{"compound": "B2 RhSm(111)", "method": "r2SCAN", "surface energy σ [J m-2]": 1.31}